Q: What does GGA-PBEsol give for a neutral Se-site vacancy (VSe) (site 6 of 7) in Ti<sub>2</sub>Pt<sub>2</sub>Se<sub>7</sub>Te (Pm) (24-atom cell, from the pure elements) (remark: doubtful: it includes the strain energy of another functional's geometry)?
A: The formation energy is 2.0 eV.

Q: What does mBEEF give for Pt2CuS4 (P-1)?
A: The computed largest eigenvalue gap in the neighborhood of the Fermi level is 0.377 eV and the computed energy separation between the highest filled and lowest empty states is 0.377 eV.

Task: estimate the HSE result for Zn substituting for As (ZnAs) in a sheet of AsP (1 in 16) (remark: doubtful: a missing or small moment may come from starting with too little spin, or none).
Answer: computed largest eigenvalue gap in the neighborhood of the Fermi level 1.837 eV and computed energy separation between the highest filled and lowest empty states 0.000 eV

Q: What does GW (G₀W₀@r²SCAN) give for Ga3AlSb4 (Pm)?
A: The computed largest eigenvalue gap in the neighborhood of the Fermi level is 0.754 eV and the computed energy separation between the highest filled and lowest empty states is 0.754 eV.

Q: What does HSE give for Pb3SnTeSSe2 (C2/m)?
A: The computed band gap is 0.6 eV.

Q: What does GGA-PBEsol give for the La<sub>5</sub>CoAu<sub>2</sub>(100) surface (Pbam) (13.5 Å film)?
A: The DOS within ~0.2 eV of E<sub>F</sub> is 1.127 states/eV per atom.

Q: What does EAM (force field) give for the (110) surface of Ta5Mo4Ni (P4/mmm) (4.5 Å film)?
A: The specific surface energy is 2.1 J m⁻².

Task: estimate the DFT-LDA result for a neutral O-site vacancy (VO) (5-fold site) in Cd<sub>2</sub>SnO<sub>4</sub> (Pbam) (28-atom cell).
Answer: computed energy separation between the highest filled and lowest empty states 0.000 eV

Task: estimate the MS0 result for La substituting for Sc (LaSc) (next to 1 Co, 4 Rh, 6 Sc and 3 Zn) in Sc<sub>4</sub>Rh<sub>2</sub>CoZn (R-3m) (1 in 16).
Answer: DOS within ~0.4 eV of E<sub>F</sub> 0.516 states/eV per atom

Q: What does GGA-PBEsol give for Nb<sub>2</sub>Si (I4/mcm)?
A: The V/N is 16 Å3/atom.

Q: What does r²SCAN give for CaAgAuGeS<sub>2</sub>Se<sub>2</sub> (C2)?
A: The V/N is 25 Å3/atom.

Q: What does PET-OMAD-S (machine-learned potential) give for Se substituting for S (SeS) (site 2 of 2) in Y<sub>6</sub>SbP<sub>2</sub>S<sub>3</sub> (P-1) (1 in 9)?
A: The energy of substitution is 0.4 eV.

Q: What does PET-OMat-S (machine-learned potential) give for the La<sub>2</sub>YIn<sub>3</sub>Te<sub>6</sub>(010) surface (C2/m) (20.0 Å film)?
A: The specific surface energy is 0.4 J m⁻².

Task: estimate the GGA-PBEsol result for the LaAg<sub>4</sub>Al<sub>2</sub>(100) surface (I4/mmm) (3.5 Å film) (remark: doubtful).
Answer: DOS within ~0.2 eV of E<sub>F</sub> 0.577 states/eV per atom

Task: estimate the GGA-PBEsol result for the TiNbNi(010) surface (Ima2) (9.1 Å film).
Answer: computed band gap 0.0 eV

Q: What does AM05 give for La3SnSb2 (Immm)?
A: The V/N is 34 Å3/atom.

Q: What does r²SCAN give for Ga substituting for Si (GaSi) in LaAu<sub>6</sub>Si<sub>2</sub> (P4/mmm) (1 in 8)?
A: The energy of substitution is -0.2 eV.

Task: estimate the GGA-PBEsol result for the Cu<sub>5</sub>Ge(100) surface (Cmmm) (7.3 Å film).
Answer: electron work function 4.7 eV

Q: What does MACE-MPA-0 (machine-learned potential) give for Ti<sub>6</sub>C<sub>2</sub>N (P4<sub>2</sub>/mnm)?
A: The V/N is 13 Å3/atom.

Task: estimate the r²SCAN result for the (10-10) surface of FeCo3Pd2 (P-3m1) (9.0 Å film).
Answer: magnetic moment 1.6 μB per atom

Q: What does GGA-PBEsol give for the (10-10) surface of Y2Fe3Si (P63/mmc) (4.4 Å film) (remark: doubtful: the result may have an error that comes from the set-up or the analysis)?
A: The largest on-site spin moment is 2.313 Bohr magnetons.

Task: estimate the r²SCAN+D3(BJ)+SOC result for the BaPtGa<sub>3</sub>(100) surface (I4mm) (13.4 Å film).
Answer: DOS within ~0.2 eV of E<sub>F</sub> 0.552 states/eV per atom

Q: What does MACE-MPA-0 (machine-learned potential) give for a neutral Ta-site vacancy (VTa) (site 4 of 5) in Ta<sub>11</sub>Ru (C2/m) (24-atom cell, Ta-rich)?
A: The formation energy is 3.3 eV.

Q: What does optB88-vdW give for Ta<sub>6</sub>W<sub>5</sub>Co (Immm)?
A: The DOS within ~0.4 eV of E<sub>F</sub> is 0.662 states/eV per atom.